Calculated properties

PBE run on CaMoO4 (I41/a), (001) surface, 8.3 Å film (remark: doubtful: it includes the strain energy of another functional's geometry) finished: surface energy = 0.39 J/m2
MEAM (force field) run on Pd (Fm-3m), (111) slab, film thickness 9.1 Å finished: surface energy = 1.43 J/m2 [measured: Pd (fcc, Fm-3m): mean surface energy = 2.1 J/m²]
MACE-MPA-0 (machine-learned potential) run on InGa3As3Sb (Cm), (010) slab, film thickness 6.3 Å finished: surface energy = 0.46 J/m2
r²SCAN+D4 run on stishovite (SiO2) (P42/mnm), (110) slab, film thickness 5.9 Å (remark: doubtful: it includes the strain energy of another functional's geometry) finished: surface energy = 1.36 J/m2 [measured: SiO2 (amorphous): mean surface energy = 0.259 J/m² (296 K, surface in air, HF solution calorimetry)]
PBEsol run on MgZnO2 (Cmmm), (100) slab, film thickness 11.6 Å finished: surface energy = 2.96 J/m2
PBEsol run on zinc-blende BN, (110) slab, film thickness 5.1 Å (remark: doubtful: it includes the strain energy of another functional's geometry) finished: surface energy = 3.04 J/m2
PET-OMat-S (machine-learned potential) run on Fe2CoNi (Imm2), (100) slab, film thickness 7.4 Å finished: surface energy = 2.32 J/m2
PBE run on L12 Pd3Sn (Pm-3m), (111) surface, 7.0 Å film finished: surface energy = 1.10 J/m2